DFT results

[r²SCAN+rVV10] fluorinated β-Ga2O3(010), θ(F) = 11.6 nm⁻², ligand transfer F* + AlH(CH3)2 → H* + AlF(CH3)2, which hands H to a top Ga atom (originally bonded to 3 F and 2 O), surface area of 1.37 nm² per cell (remark: not checked against measurements; the surface is metastable, as it has a lower form): energy of the most strongly bound state found relative to the separated reactants = -3.23 eV, ΔE_r from the lowest-energy bound state found to the separated products = 2.18 eV
[ωB97M-V//r²SCAN+rVV10] HfF4(100) facet, ligand transfer F* + SiCl2(CH3)2 → Cl* + SiFCl(CH3)2, which hands Cl to a top Hf atom (originally bonded to 6 F), surface area of 1.52 nm² per cell (remark: not checked against measurements): energy of the most strongly bound state found relative to the separated reactants = -1.41 eV, ΔE_r from the lowest-energy bound state found to the separated products = 1.18 eV
[r²SCAN+rVV10] ScF3(100) surface at a six-coordinate site, ligand transfer F* + SiCl4 → Cl* + SiFCl3, which hands Cl to a top Sc atom (originally bonded to 6 F), surface area of 1.62 nm² per cell (remark: not checked against measurements): energy of the most strongly bound state found relative to the separated reactants = -1.32 eV, ΔE_r from the lowest-energy bound state found to the separated products = 0.82 eV
[r²SCAN+rVV10] LaF3(0001) facet, ligand transfer F* + HBr → Br* + HF, which hands Br to a top La atom (originally bonded to 9 F), surface area of 1.33 nm² per cell (remark: not checked against measurements): energy of the most strongly bound state found relative to the separated reactants = -1.11 eV, ΔE_r from the lowest-energy bound state found to the separated products = 0.88 eV